DFT results

- zinc monoxide, Sr incorporated on the Zn sublattice, electrically neutral, 1x10^20 defects/cc: PBEsol (partly with r2SCAN force constants) + T-matrix and Boltzmann transport (remark: the same calculation in r2SCAN missed its lab check) average phonon-defect relaxation rate 1/τ at 1.5 THz, force-constant change only 17 ns⁻¹, average phonon-defect relaxation rate 1/τ at 2 THz, force-constant change only 95 ns⁻¹, average phonon-defect relaxation rate 1/τ at 3 THz, force-constant change only 44 ns⁻¹, average phonon-defect relaxation rate 1/τ at 4 THz, force-constant change only 21 ns⁻¹
- monoclinic ZrO2 [P21/c], interstitial Fe, charge +3, 3 unpaired electrons, no free-carrier scattering, 1e20 defects/cm³: r2SCAN + T-matrix and Boltzmann transport (remark: this method missed its lab check on dopants that give free carriers; the defect's scattering is probably a little low; leaves out scattering by the defect's spin or reorientation; the host's anharmonic force constants fit less well than usual) average phonon-defect relaxation rate 1/τ at 1.5 THz, force-constant change only 5.5 ns⁻¹, average phonon-defect relaxation rate 1/τ at 2 THz, force-constant change only 15 ns⁻¹, average phonon-defect relaxation rate 1/τ at 3 THz, force-constant change only 58 ns⁻¹, average phonon-defect relaxation rate 1/τ at 4 THz, force-constant change only 120 ns⁻¹, average phonon-defect relaxation rate 1/τ at 6 THz, force-constant change only 170 ns⁻¹, average phonon-defect relaxation rate 1/τ at 8 THz, force-constant change only 190 ns⁻¹